Simulation summary

Calculations on the recoil ejection of SiF from the surface of Si0.5Ge0.5(100)-(2×1), with one H on each dimer atom, then modified (H replaced by F: 1.6 per nm²) (kick along the outward normal to the group SiF as a whole, which has 1 Si-Si and 2 Si-Ge bonds to the surface and whose Si lies 1.55 Å below the highest atom, 1.22 nm² cell at 0 K) with r2SCAN molecular dynamics (remark: not checked against measurements) yield an outward kinetic energy left to the SiF once it has escaped (estimated after a recoil of 7.872 eV) of 0.12 eV and an outward kinetic energy left to the SiF once it has escaped (estimated after a recoil of 8.767 eV) of 1.41 eV.